Calculated properties

SCAN gives BiAlPAs (#25) a density of states within about 0.2 eV of the Fermi level of 0.257 states/eV per atom.

HSE06 predicts that MAX-phase V$_{2}$GaC (+2.4% biaxial strain parallel to (10$\bar{1}$0), zero out-of-plane strain) has a density of states within about 0.2 eV of the Fermi level of 0.428 states/eV per atom, an energy relative to the unstrained cell of 19.02 meV/atom and a mean in-plane stress, positive in tension of 10.27 GPa.

PBEsol+SOC gives Co$_{2}$NiAl$_{3}$ (#123) a density of states within about 0.2 eV of the Fermi level of 0.567 states/eV per atom.

r2SCAN gives Sc$_{6}$Sn$_{2}$N (#164) a density of states within about 0.2 eV of the Fermi level of 1.210 states/eV per atom.

r²SCAN+SOC gives BaGe2 (P6/mmm) a density of states within about 0.2 eV of the Fermi level of 0.478 states/eV per atom.

rSCAN predicts that MoIrCo5Al (Amm2) (-0.5% biaxial strain in the (100) plane) (remark: doubtful: the average over energy may be far from the value at the Fermi level itself, and can even change the other way) has a density of states within about 0.2 eV of the Fermi level of 1.100 states/eV per atom.

r2SCAN predicts that NpIr$_{2}$Ge$_{2}$ (#139) has a density of states within about 0.2 eV of the Fermi level of 0.471 states/eV per atom, a spin polarisation near the Fermi level of 24.82 % and a largest spin moment on one atom of 3.837 μB.

HSE06 predicts that Ti$_{2}$GaC (#160) (+2% [1$\bar{1}$00] uniaxial strain, lateral dimensions fixed) has a density of states within about 0.2 eV of the Fermi level of 0.220 states/eV per atom, a mean Fermi velocity of 6.065 10⁵ m/s, an energy relative to the unstrained cell of 5.518 meV/atom and a uniaxial stress, positive in tension of 6.429 GPa.

r²SCAN+D3(BJ) gives SbB2NAs2 (Imm2) a density of states within about 0.2 eV of the Fermi level of 0.218 states/eV per atom.

LDA predicts that Sn$_{2}$VS$_{4}$Te$_{2}$ (#8) has a density of states within about 0.2 eV of the Fermi level of 0.427 states/eV per atom.

AM05 predicts that SrPdS$_{2}$O (#63) has a density of states within about 0.2 eV of the Fermi level of 0.481 states/eV per atom.

r2SCAN gives B2 CoGa (#221) ((111) plane strained biaxially by -0.75%) a density of states within about 0.2 eV of the Fermi level of 0.611 states/eV per atom, a mean Fermi velocity of 2.664 10⁵ m/s, an energy relative to the unstrained cell of 1.631 meV/atom and a mean in-plane stress, positive in tension of -3.105 GPa.